First-principles data

Compound; System; Method; Remark; First vertical ionization energy [eV]; Adiabatic IP [eV]; Vertical first electron affinity [eV]; Adiabatic electron affinity (AEA) [eV]
gaseous ReF; name: rhenium monofluoride; B2GP-PLYP-D3(BJ)//ωB97X-D3(BJ); "not checked against measurements; includes a large, rough spin-orbit shift; a ground state's spin is unsure"; 8.30; 8.28; 0.89; 1.16